Formula, System, Theory, Remark, "Negative of the energy of occupied level 14 relative to vacuum, counted from the highest, degenerate levels grouped [eV]", "Negative of the energy of occupied level 15 relative to vacuum, counted from the highest, degenerate levels grouped [eV]", "Negative of the energy of occupied level 16 relative to vacuum, counted from the highest, degenerate levels grouped [eV]", "Negative of the energy of occupied level 17 relative to vacuum, counted from the highest, degenerate levels grouped [eV]", "Negative of the energy of occupied level 18 relative to vacuum, counted from the highest, degenerate levels grouped [eV]"
gaseous MeOCH2CH2OMe, "name: 1,2-dimethoxyethane", G0W0@ωB97X-D3(BJ)//ωB97X-D3(BJ), not checked against measurements, 20.3, 21.5, 22.8, 24.7, 32.0